Calculated properties

LaIrSi3 [I4mm, #107], (110) surface plane by DFT (r2SCAN) -> E_vac − EF 4.01 eV
C49 TiSi2 [Cmcm, #63] by DFT-PBE -> formation energy per atom -0.56 eV atom⁻¹; vs experiment: TiSi2 (orthorhombic, Fddd): formation enthalpy -42.9 kcal/mol
Cr3Si-type Nb3Rh by DFT-PBE -> formation energy per atom -0.28 eV atom⁻¹
RbLuMo2O8 [P-3m1] by hybrid DFT (HSE06) -> computed band-gap energy 5.56 eV
InSbO4 [P21212, #18] by hybrid DFT (HSE06) -> computed band-gap energy 2.44 eV
Th2N2Te [I4/mmm, #139] by hybrid DFT (HSE06) -> computed band-gap energy 2.37 eV
AcPt2Si2 [I4/mmm, #139], (100) surface plane by DFT (r2SCAN) -> E_vac − EF 4.03 eV
CuPt6S14 [P-1, #2] by DFT (r2SCAN) -> cell volume per atom 19.9 A^3/atom